Ca4Al6O13 (space group I-43m) | r2SCAN, Reuss's bound at 300 K | BR (300 K, r2SCAN) 98.6 GPa
Ca3Rh7B2 (space group R-3m) | r2SCAN, Reuss's bound at 300 K | BR (300 K, r2SCAN) 136.8 GPa